Calculated properties

Task: estimate the LAK on r2SCAN geometries result for an O atom (bonded to 3 In and 1 Zn; 3.40 Å from the defect) at an O vacancy holding two H (charge 0; as two H on metals; the missing O was bonded to 2 In and 1 Zn; nearest metals In at 2.0 Å, In at 2.1 Å, Zn at 2.2 Å, Ga at 2.9 Å and Zn at 3.3 Å) in amorphous InGaZnO₄ generated with a cooling rate of 3 K/ps (remark: such values missed their lab check; a learned potential made the glass).
Answer: ¹⁷O QCC (C_Q) -2.55 MHz